{"compound": "inward hopping of F atoms at the TiSi(210) surface with Si/Ti termination", "system": "axes b < c < a, 1.0 F atoms/nm², from its most stable site on the surface to that up to 2.15 Å deep", "method": "r²SCAN+rVV10 + harmonic transition-state theory on rescaled rev-vdW-DF2 geometries and vibrations", "remark": "not checked against measurements", "log10 of the rate constant in s⁻¹ (200 °C)": -22.7, "log10 of the rate constant in s⁻¹ (300 °C)": -16.7, "log10 of the rate constant in s⁻¹ (400 °C)": -12.4}
{"compound": "N in-diffusion at the Si/Ti-terminated C54-TiSi₂(131) surface", "system": "axes a < b < c, the most weakly bound atom of an adsorbed layer of 5.4 N atoms/nm² (4 per cell), with the others left on the surface, from its most stable site up to 2.15 Å deep to that 2.15 to 4.3 Å deep", "method": "r²SCAN+rVV10 + harmonic transition-state theory on rescaled rev-vdW-DF2 geometries and vibrations", "remark": "not checked against measurements; metastable, as a structure with a displaced host atom lies lower", "log10 of the rate constant in s⁻¹ (200 °C)": -9.9, "log10 of the rate constant in s⁻¹ (300 °C)": -5.9, "log10 of the rate constant in s⁻¹ (400 °C)": -3.1}
{"compound": "inward hopping of C atoms at the Ti₅Si₃(0001) surface with Si/Ti termination", "system": "2.1 C/nm², most stable site at depth ≤ 2.15 Å → most stable site at 2.15–4.3 Å depth", "method": "BEEF-vdW + harmonic transition-state theory on rescaled rev-vdW-DF2 geometries and vibrations", "remark": "not checked against measurements", "log10 of the rate constant in s⁻¹ (200 °C)": -25.0, "log10 of the rate constant in s⁻¹ (300 °C)": -18.3, "log10 of the rate constant in s⁻¹ (400 °C)": -13.7}
{"compound": "near-surface diffusion of atomic O into the Ti(0001) slab", "system": "O coverage 1.9 atoms/nm², from the most stable surface site to the most stable subsurface site up to 2.15 Å deep", "method": "r²SCAN+rVV10 + harmonic transition-state theory on rescaled rev-vdW-DF2 geometries and vibrations", "remark": "the same calculation in rev-vdW-DF2 missed its lab check; magnetic, but relaxed without spin", "log10 of the rate constant in s⁻¹ (200 °C)": -5.3, "log10 of the rate constant in s⁻¹ (300 °C)": -2.1, "log10 of the rate constant in s⁻¹ (400 °C)": 0.2}
{"compound": "outward H diffusion at stepped Ru(10-15)", "system": "the least strongly bound of 9.9 H/nm² adsorbed atoms (10 per cell), the others staying on the surface, from its preferred site 2.15 to 4.3 Å below the surface up to its preferred site in the top 2.15 Å, without quantum tunnelling", "method": "BEEF-vdW + harmonic transition-state theory on rescaled rev-vdW-DF2 geometries and vibrations", "remark": "not checked against measurements", "log10 of the rate constant in s⁻¹ (200 °C)": 5.2, "log10 of the rate constant in s⁻¹ (300 °C)": 6.5, "log10 of the rate constant in s⁻¹ (400 °C)": 7.5}
{"compound": "migration of the H atom from a deeper site toward the Al-terminated (110) surface of Al₃Ti", "system": "7 H per cell (10.0 nm⁻²), the most weakly bound one diffusing out from its most stable site within 2.15 Å depth to the most stable surface site while the others stay on the surface, no tunneling", "method": "rev-vdW-DF2 + harmonic transition-state theory", "remark": "not checked against measurements", "log10 of the rate constant in s⁻¹ (200 °C)": 11.8, "log10 of the rate constant in s⁻¹ (300 °C)": 12.0, "log10 of the rate constant in s⁻¹ (400 °C)": 12.2}